Computed values

| compound | symmetry | system | theory | remark | theoretical gap between the highest occupied and lowest unoccupied levels [eV] |
|---|---|---|---|---|---|
| Hf2ZrSnSe8 | P3m1, #156 | Bi_Sn, 1 in 4 | rVV10 | doubtful: the moment doesn't fit the electron count, so bands are partly filled on this k-mesh | 0.000 |
| Sn6GeSi5 | P3m1, #156 | - | SG4 | - | 0.000 |
| LaCu4Ga | F-43m, #216 | Au_Cu, 1 in 16 | DFT-LDA | - | 0.021 |
| platinum(II) sulfide (PtS) | P4_2/mmc, #131 | Mg_Pt, 25% Mg | GFN1-xTB (tight binding) | - | 0.103 |